DFT results

Ca3IrIn3Ge2 (P-62m) was studied in r2SCAN+SOC, where its density of states within about 0.2 eV of the Fermi level equals 0.599 states/eV per atom.

A neutral Al vacancy defect (VAl) (site 2 of 2) in Al2CuPt2Ru (P-4m2) (24-atom cell) was studied in PBEsol+DMFT, where its largest lasting moment of a d shell in the paramagnet equals 0.522 μB and its largest instantaneous moment of a d shell equals 1.672 μB.